{"formula": "beta-gallium oxide", "sg": "C2/m", "case": "In replacing Ga adjacent to Ca replacing Ga, charge 0, spin 1/2, on the Ga site with 6 O at a mean 2.00 Å and the Ga site with 6 O at a mean 2.00 Å, about C1 symmetry, nucleus: O with 2 Ga at 1.90 to 2.06 Å and 1 Ca at 2.32 Å, with the most spin", "xc": "HSE06", "net p-electron spin within the atom's projector augmented-wave sphere [electrons]": 0.677}
{"formula": "otherwise clean Si(111)-2×2 with adatoms", "case": "reaction Br* + H* → HBr(g) (recombinative desorption) at an adatom and the nearest rest atom (Ge-Br and Ge-H), periodic cell with a 1.54 nm² cross section", "xc": "rev-vdW-DF2//r²SCAN+rVV10", "remark": "not checked against measurements", "E(separated products) − E(initial state) [eV]": 1.58}
{"formula": "fluorinated monoclinic HfO₂(001) with 7.6 × 10¹⁴ bridging F atoms/cm²", "case": "Cl atom (in Cl3Si; bonded to Si, and to Hf of the surface) of reacted SiCl4 (split into Cl3Si (on Hf and O) and Cl (on Hf)), coverage = 0.95/nm2", "xc": "PBEsol ΔSCF on r²SCAN+rVV10 geometries", "remark": "its lab check passed, but had no case like this; one of several forms of this termination; the surface is metastable, as it has a lower form; other products may be lower", "Cl 2p3/2 core-level binding energy (CLBE, from the surface's pre-adsorption vacuum level, aligned to one measured peak) [eV]": 205.76}
{"formula": "gaseous TaCl5(SMe2)", "case": "name: pentachloro(dimethyl sulfide)tantalum", "xc": "G0W0@ωB97X-D3(BJ)//ωB97X-D3(BJ)", "remark": "not checked against measurements", "EB of occupied level 7 (numbered from the HOMO, degenerate levels grouped) [eV]": 13.4, "EB of occupied level 8 (numbered from the HOMO, degenerate levels grouped) [eV]": 13.9, "EB of occupied level 9 (numbered from the HOMO, degenerate levels grouped) [eV]": 13.9, "EB of occupied level 10 (numbered from the HOMO, degenerate levels grouped) [eV]": 14.5, "EB of occupied level 11 (numbered from the HOMO, degenerate levels grouped) [eV]": 15.3, "EB of occupied level 12 (numbered from the HOMO, degenerate levels grouped) [eV]": 15.7}
{"formula": "O vacancy near the interface of orthorhombic HfO₂(100) on amorphous SiO₂", "case": "within orthorhombic-phase HfO₂ at a distance of 0.7 Å from interface 1", "xc": "HISS", "remark": "one site in one model; shallow levels aren't counted; the defect moves or rebonds away from this site", "lowest-energy charge state with the Fermi level at the valence-band maximum of orthorhombic HfO₂ [e]": 2, "thermodynamically stable charge state at EF = E_CBM of orthorhombic HfO₂ [e]": -2}
{"formula": "α-cristobalite SiO2(101) with 4.9 F per nm², then modified (O replaced by 2 F: 3.7 per nm²)", "case": "recoil ejection of SiF3 from the surface, whole SiF₃ group kicked along the outward surface normal, 1 Si–O bond to the surface, group's Si atom 1.02 Å below the topmost atom, 1.63 nm² cell, 0 K", "xc": "RPBE on r²SCAN geometries", "remark": "not checked against measurements", "energy cost of removing a neutral SiF₃ group with both fragment and surface held rigid [eV]": 5.59}
{"formula": "4H-SiC", "sg": "P63mc", "case": "Cl on C's site next to P on Si's site, 4H polytype, charge +2, Cs symmetry, local vibrational mode: the highest of 3, mostly of atoms other than the defect's P, in a phonon gap", "xc": "HSE06 at r²SCAN's lattice", "remark": "its lab check passed, but had no case like this", "harmonic vibrational wavenumber [cm^-1]": 711}
{"formula": "clean (110) surface of GaSb", "case": "etch step *Ga + *SbH2 + HF(g) → *Ga-F + SbH3(g) (HF turning SbH2 into SbH3; once the site has reacted with 2 HF), lateral cell area of 1.58 nm²", "xc": "RPBE//r²SCAN+rVV10", "remark": "not checked against measurements; a better way to the gas may need less; a higher saddle may lie on the way; the reference surface relaxed to a lower form", "overall barrier including desorption (largest rise from any state to a later one) [eV]": 1.03}
{"formula": "monoclinic zirconia", "case": "Ir replacing Zr, total magnetization (μB): 1 for q = 0, 0 for q = -1", "xc": "HISS", "remark": "such values missed their lab check", "relaxation energy in charge state 0, from the equilibrium geometry of charge state -1 [eV]": 0.89, "SHR in charge state 0, from the geometry of charge state -1": 15, "effective mode energy in charge state 0, one-dimensional 0/-1 configuration coordinate [meV]": 52, "relaxation energy in charge state -1, from the equilibrium geometry of charge state 0 [eV]": 0.89, "SHR in charge state -1, from the geometry of charge state 0": 16, "effective mode energy in charge state -1, one-dimensional 0/-1 configuration coordinate [meV]": 50}
{"formula": "reaction Al(C₂H₅)₃* → Al(C₂H₅)₂* + C₂H₅* on Al/Ni-terminated NiAl(110) precovered with 0.6 iPr-amd per nm²", "case": "1.64 nm² cell, iPr-amd: N,N'-diisopropylacetamidinate", "xc": "harmonic transition-state theory on optB88-vdW//rev-vdW-DF2", "remark": "the same calculation in rev-vdW-DF2 missed its lab check on clean surfaces' barriers; may be too fast, as any rise to the separated fragments isn't counted", "log10(kf/s⁻¹) at 200 °C": 8.9, "log10(kf/s⁻¹) at 300 °C": 9.6, "log10(kf/s⁻¹) at 400 °C": 10.1, "log10 of the unblocked reaction probability per gas-surface encounter at 300 °C (no blocking by the layer)": 0.0}
{"formula": "tetragonal copper dialuminide", "sg": "I4/mcm", "case": "vacancy-mediated migration of Sc, replacing aluminum, with an aluminum-site vacancy as its partner", "xc": "r²SCAN", "remark": "not checked against measurements; an upper bound; activation energies built on it missed their lab check", "migration energy in the (110) plane [eV]": 1.76, "upper limit on the migration energy for diffusion in all three dimensions [eV]": 2.44, "energy of the highest solute–vacancy exchange transition state above the lowest-energy solute–vacancy pair [eV]": 1.58}
{"formula": "gaseous Cr(CO)4(PH3)⁻", "case": "doublet, anion of: tetracarbonyl(phosphine)chromium", "xc": "ωB97X-D3(BJ)", "Hirshfeld atomic charge of Cr [e]": 0.08, "minimum Hirshfeld charge on a single CO ligand [e]": -0.31, "most positive Hirshfeld charge on a single CO ligand [e]": -0.25, "phosphine ligand charge (Hirshfeld) [e]": 0.02, "integrated spin density on the Cr atom (Hirshfeld partitioning)": 0.39, "lowest integrated Hirshfeld spin density on a single carbonyl ligand": -0.02}
{"formula": "a-GaZnO (Ga:Zn = 1:1)", "case": "H atom (neighbours Zn at 1.58 Å (which has 3 O), Zn at 1.80 Å (5 O); nearest O at 2.59 and 2.81 Å) at interstitial H (charge -1; as H on metal; nearest metals Zn at 1.6 Å, Zn at 1.8 Å, Ga at 3.1 Å, Ga at 3.2 Å and Zn at 3.3 Å)", "xc": "r²SCAN", "remark": "such values missed their lab check, which had only other elements; a learned potential made the glass; usually not the lowest form at this charge", "²H NMR quadrupolar coupling parameter C_Q [MHz]": 0.073, "quadrupolar asymmetry parameter ηQ": 0.26}
{"formula": "gaseous Nb(NtBu)F", "case": "name: (tert-butylimido)fluoroniobium", "xc": "CCSD(T)//ωB97X-D3(BJ)", "remark": "not checked against measurements; a ground state's spin is unsure", "adiabatic electron affinity (EA_a) [eV]": 1.23, "first VDE of the corresponding monoanion [eV]": 1.47}
{"formula": "a-GaZnO (Ga:Zn = 2:1)", "case": "Ga atom (bonded to 4 O; 2.50 Å from the defect) at an O vacancy (charge +2; the missing O was bonded to 3 Ga; nearest metals Ga at 2.0 Å, Ga at 2.5 Å, Ga at 3.1 Å, Ga at 3.5 Å and Ga at 3.5 Å)", "xc": "HSE06 on r²SCAN geometries", "remark": "such values missed their lab check; a learned potential made the glass", "C_Q (e²qQ/h) of ⁷¹Ga [MHz]": 17.4}
{"formula": "AlHF₂ adspecies on the Al termination of Ni₂Al₃(101̄1)", "xc": "detailed balance with unit sticking on optB88-vdW//rev-vdW-DF2", "remark": "the same calculation in rev-vdW-DF2 missed its lab check on binding energies", "log10(kd/s⁻¹) for desorption at 200 °C": -7.9, "log10(kd/s⁻¹) for desorption at 300 °C": -3.6, "log10(kd/s⁻¹) for desorption at 400 °C": -0.5}